Simulation summary

According to PBEsol, V2IrB2 (Pnnm) (r2SCAN structure, axes c < a < b) has a vF (Fermi-surface average) of 3.05 ×10⁵ m/s.

According to ωB97M(2)//PBE0-D3(BJ), the gas-phase reaction ZrCl3(OMe) → ZrHCl3 + HCHO (remark: not checked against measurements) has an enthalpy of reaction at 298 K of 294.4 kJ mol⁻¹.

At the transition-state theory with Eckart tunneling on ωB97M-V//ωB97X-D3(BJ) level, the gas-phase ligand-exchange reaction AlH(CH3)2 + SiH2Cl2 → AlH(CH3)Cl + SiH2ClCH3 (remark: not checked against measurements) shows a log10 of the per-collision reaction probability at 100 °C in the high-pressure limit of -15.5, a log10 of the per-collision reaction probability at 200 °C in the high-pressure limit of -13.5, a log10 of the per-collision reaction probability at 300 °C in the high-pressure limit of -12.2 and a log10 of the per-collision reaction probability at 400 °C in the high-pressure limit of -11.2.

At the PBEsol on HSE06 geometries level, the V_Ga-Hf_In complex in monoclinic InGaZnO4 (#10) (row-type Ga/Zn arrangement, defect charge -1, spin state 1/2, In position with CN = 6 (O ligands, mean distance 2.19 Å), roughly C1-symmetric) shows a combined contribution of all gallium atoms to the net spin magnetisation of -0.01 electrons, a combined contribution of all hafnium atoms to the net spin magnetisation of 0.00 electrons, a combined contribution of all indium atoms to the net spin magnetisation of 0.00 electrons, a combined contribution of all oxygen atoms to the net spin magnetisation of 0.93 electrons and a combined contribution of all zinc atoms to the net spin magnetisation of 0.07 electrons.

At the B3LYP-D4/C-PCM level, the aqueous cleavage of the Si-O bond of Si(OH)3-OSiH3 (a cluster model of SiO2) by water (helped by F⁻) (3 further explicit waters, etchant at 1 mol/L, associative path) (remark: this method missed its lab check) shows a free energy difference at 25 °C between the two points that fix the ωB97M-V barrier (upper minus lower) of 72.8 kJ mol⁻¹.

According to r2SCAN with semicore states, an In atom (bonded to 5 O at 2.09 to 2.21 Å) in amorphous In-Ga-Zn oxide (In:Ga:Zn = 2:3:1) (defect-free, quenched sample 1) (remark: such values missed their lab check, which had only other elements; a learned potential made the glass) has a ¹¹⁵In nuclear quadrupole coupling constant (C_Q) of 352 MHz.

According to PBEsol, perovskite SrTiO3:Ca (3 Ca_Sr per 8 f.u.) (one quasi-random cell, stress-free, space group Pm, pseudocubic axes a ≤ b ≤ c, single domain at 0 K and fixed strain) (remark: the same calculation in r2SCAN+rVV10 missed its lab check; the perovskite cell's tilts and polarity may come from its cation order; a very soft mode makes the permittivity uncertain along one axis; the cell is polar, so this may be a frozen ferroelectric's response; omits the quantum motion that keeps real SrTiO3 non-polar) has a ⟨εs⟩ of 325, a static relative permittivity along the a axis of 700, a static dielectric constant along b of 183 and a total (ionic + electronic) dielectric constant in the c direction of 94.6.

According to RPBE ΔSCF on r2SCAN+rVV10 geometries, a surface Al atom (bonded to 6 Ni and 3 Al, and to Cl of the adsorbate; 0.1 Å above the adsorbate-free surface's top heavy atom; one of 4 alike) beside intact adsorbed HfCl4 on bare NiAl(110) (coverage 1.08 per nm²) (remark: its lab check passed, but had no case like this) has a ΔEB(Al 2p3/2) relative to the substrate line of 0.33 eV.

According to RPBE//r2SCAN+rVV10, the reaction HfCp2Me2 → C12H15Hf* + H* (by C-H scission; HfCp2Me2 = bis(cyclopentadienyl)dimethylhafnium) on bare Ru(0001) (1.01 nm² cell) (remark: not checked against measurements) has an E(adsorbed products) − E(separated reactants) of 0.17 eV.

According to rev-vdW-DF2, cyclo[CCCCHCH] adsorbed on Sc/Si-terminated ScSi(010) (axes c < a < b) has a net Bader charge of the adsorbate of -2.45 e, an adsorption-induced work function change at a coverage of one adsorbate per 1.16 nm² of 0.61 eV and a largest harmonic frequency of the adsorbed species of 3078 cm^-1.

According to r2SCAN+rVV10, Hf(NMe2)4 adsorbed on amorphous HfO2 with 6.7 F per nm² (coverage 0.84 per nm², intact) (remark: one small patch, and a learned potential made the glass; the surface is metastable, as it has a lower form) has a shortest interfacial N-Hf bond, adsorbate N to substrate Hf of 2.38 angstrom, a shortest interfacial Hf-F bond, adsorbate Hf to substrate F of 2.24 angstrom, a maximum change in Hf–N bond length upon adsorption of 0.144 angstrom and a maximum change in C–N bond length upon adsorption of 0.033 angstrom.

At the ωB97M-V//r2SCAN+rVV10 level, SiH2Cl2 adsorbed on bare β-Ga2O3(010) (coverage 0.73 per nm², reacted: split into SiH2 (on O) and 2 × Cl (on Ga), 2 Si-Cl bonds opened) (remark: not checked against measurements; the surface is metastable, as it has a lower form; other products may be lower) shows a reactive adsorption energy relative to the gas-phase molecule (negative = exothermic) of -4.17 eV.

At the CCSD(T)//PBE0-D3(BJ) level, the gas-phase reaction Pb(NEt2)2 → Pb(NHEt)(NEt2) + C2H4 (remark: not checked against measurements) shows an enthalpy of reaction at 298 K of 61.8 kJ mol⁻¹.

According to RPBE//rev-vdW-DF2, the reaction Rh(CH2CHCHCH2)(Cp)* → Rh(CH2CHCCH2)(Cp)* + H* on Rh(111) (remark: this method puts whole depositions too far uphill) has a surface reaction energy ΔE, each adsorbate in its own cell of -0.62 eV.

According to rev-vdW-DF2, a parallel bilayer of CdI2-type CaCl2 on InSe in AbbA BcA stacking (site order bottom to top, uppercase = anion, coherently strained layers) (remark: not checked against measurements; sensitive to the choice of valence shells) has an interlayer distance between facing atomic planes of 3.080 angstrom.

At the ωB97X-V level, gaseous Mo(NHSi(NH2)3)(OH)F4 (remark: a species has a lower, rearranged form) shows a dipole moment of 8.15 D.

According to r2SCAN+rVV10 on rescaled rev-vdW-DF2 geometries, fluorine incorporated at one Si lattice site 4.4 Å beneath the Si-terminated (112) surface of MoSi2 (tetragonal) (remark: the same calculation in rev-vdW-DF2 missed its lab check on pure metals) has an incorporation energy of F in place of Si (F supplied by gaseous HF minus ½ H2, displaced atom going to crystalline Si) of 3.47 eV.

According to HSE06, a Sn_As center in cubic In3AlAs4 (#215) (chemically ordered alloy, elemental reservoirs (Δμi = 0 for all species)) (remark: not checked against measurements) has a defect formation energy at mid-gap of 2.08 eV, a most stable charge state with the Fermi level at midgap of -1 e, a formation energy at the VBM for charge state +1 of 1.99 eV, a formation energy at the VBM for charge state 0 of 2.09 eV and a formation energy at the VBM for charge state -1 of 2.60 eV.

At the HSE06 level, a N_i center in β-Si3N4 (#176) (-2 charge state, S = 1/2, symmetry close to C1) (remark: this charge is never the stable one) shows a combined contribution of all nitrogen atoms to the net spin magnetisation of 1.00 electrons and a combined contribution of all silicon atoms to the net spin magnetisation of 0.00 electrons.

At the scalar-relativistic CCSD(T) level, a neutral Ga atom interacting with a neutral Hg atom in vacuum (lowest-energy electronic solution found, vs. two non-interacting atoms) (remark: not checked against measurements) shows an interaction energy at a separation of 2.4 Å of 0.137 eV and an interaction energy at a separation of 2.6 Å of -0.099 eV.

At the r2SCAN+rVV10 on rev-vdW-DF2 geometries level, an ordered monolayer of the carboxylic acid C5H10O2 (R-COOH → RCOO* + H*, R = butyl, H* on a surface anion) on clean monoclinic ZrO2(-111) (remark: this kind of calculation missed its lab check) shows a grafting density σ with the lower energy per molecule (tested at 2.25 and 4.51) of 2.25 molecules/nm².

According to r2SCAN on r2SCAN+rVV10 geometries, one Kr atom in amorphous SiO2 of low density (at one cell's lowest site, centred 3.53 Å from the nearest atom of the undisturbed glass, closest contact Kr to O 3.54 Å) (remark: not checked against measurements; the glass is a bond-switching model) has a solution energy E_sol (gas-phase reference, negative = bound) of -0.09 eV.

At the harmonic transition-state theory on rev-vdW-DF2 level, the reaction Cu(dmap)2* → Cu(dmap)* + dmap* on Al-terminated θ-CuAl2(001) precovered with 15.9 Al per nm² (1.83 nm² cell, dmap: 1-dimethylamino-2-propoxide) (remark: this method missed its lab check on clean surfaces' barriers; an adsorbed state may be short-lived; the surface itself rearranges; may be too fast, as any rise to the separated fragments isn't counted) shows a log10 kf(200 °C) in s⁻¹ of 10.7, a log10 kf(300 °C) in s⁻¹ of 10.8 and a log10 kf(400 °C) in s⁻¹ of 10.9.

According to HSE06 on r2SCAN geometries, an O atom (bonded to 3 In and 1 Zn; 2.75 Å from the defect) at an O vacancy (charge +2; the missing O was bonded to 2 In and 1 Ga; nearest metals In at 2.0 Å, In at 2.2 Å, Ga at 2.3 Å, In at 3.6 Å and Zn at 3.8 Å) in amorphous In-Ga-Zn oxide (In:Ga:Zn = 10:1:1) (remark: such values missed their lab check; a learned potential made the glass; includes a lasting rearrangement of the glass) has a ¹⁷O quadrupole coupling constant (C_Q) of 1.35 MHz.

At the PBEsol on HSE06 geometries level, the F_i-V_Ga complex in wurtzite GaN (#186) (charge +1, spin 3/2, about C3v symmetry, nucleus: Ga with 4 N at 1.94 to 1.98 Å, 4.94 Å from the atom with the most spin) (remark: a state with opposed spins is lower; the ground state is unsure; the isotropic part lacks core polarization) shows a Fermi contact term for ⁶⁹Ga of -3.57 MHz and a b(⁶⁹Ga) (axial hf term, A∥ = a + 2b) of 0.37 MHz.

According to r2SCAN+rVV10, initially bare Mo(110), after adsorbing 10.7 H per nm² (0.84 nm² cell) has a back bonds broken per computational cell of 0.0.

According to r²SCAN, an In atom (bonded to 5 O; to 6 O without the defect; 3.72 Å from the defect) at an O vacancy (charge +2; the missing O was bonded to 4 In; nearest metals In at 2.0 Å, In at 2.2 Å, In at 2.5 Å, Ga at 3.2 Å and In at 3.5 Å) in amorphous indium gallium oxide with an atomic In:Ga ratio of 1:2 (remark: not checked against measurements; a learned potential made the glass; includes a lasting rearrangement of the glass; without the cell's charged background, about 0.2 eV higher per unit of positive charge; with the core hole its sign may differ) has an In 1s binding energy shift without final-state effects, relative to the In average in the defect-free film of 0.26 eV and a ΔEB(In 1s, initial state) with respect to the same site in the defect-free cell of -0.04 eV.

At the r2SCAN-D4/SMD//B3LYP-D4 level, aqueous-phase Si–O bond scission in the SiO2 cluster model Si(OH)3-OSiH3 by CH3COOH (associative pathway, 3 additional explicit waters, etchant concentration 1 mol/L) (remark: this method missed its lab check; the change with temperature is unreliable) shows a base-10 logarithm of the per-bond Eyring rate in s⁻¹ at 80 °C and an etchant concentration of 1 mol L⁻¹ of 0.6.

At the r²SCAN level, an O atom (bonded to 2 In and 1 Ga; 2.90 Å from the defect) at interstitial H (charge +1; as a hydroxyl; nearest metals In at 2.6 Å, In at 2.6 Å, In at 2.7 Å, In at 2.8 Å and Zn at 3.5 Å) in amorphous 5:1:6 indium-gallium-zinc oxide (remark: such values missed their lab check; a learned potential made the glass; includes a lasting rearrangement of the glass) shows a ¹⁷O quadrupole coupling constant (C_Q) of 5.66 MHz and a η (EFG) of 0.14.

At the DD-r2SCAN level, a N_O center in wurtzite ZnO (μ_tot(q = +3) = 2 μB, μ_tot(q = +2) = 1 μB) (remark: one charge is never the lowest (negative U)) shows a mass-weighted displacement ΔQ between charge states +3 and +2 of 3.64 amu^½ Å and a ΔR_max between charge states +3 and +2 of 0.22 angstrom.

According to r2SCAN+rVV10, substitutional strontium at the Hf site in the 180° polarization domain wall lying on (100) in Pca2_1 HfO2 (tetragonal mode in phase across the wall, in-register polar layers, -2 charge state, defect position (0, 0, 0) in nonpolar parent cell units, one defect every 51 Å² of wall) has a minimum Sr bond length at the lowest-energy domain-wall site of 2.28 angstrom, a QTAIM (Bader) net charge of Sr at its lowest-energy position at the domain wall of 1.59 e, a minimum Sr bond length in the lower-energy domain of 2.24 angstrom and an AIM charge of Sr (Bader partitioning) in the domain of lowest energy of 1.58 e.

According to PBE0-D3(BJ)//ωB97X-D3(BJ), the gas-phase oxidative addition Ir(C2H4)Cp + CH3OH → IrH(C2H4)(CH3O)Cp (remark: the same calculation in ωB97M-V missed its lab check on transition metals' reaction enthalpies) has a ΔH_rxn at 298 K of -88.3 kJ mol⁻¹.